Ru2GeSi (space group Fm-3m) by TM → mean density of states in a window of roughly ±0.2 eV centred on EF 0.178 states/eV per atom, mean carrier speed at the Fermi energy 8.710 10⁵ m/s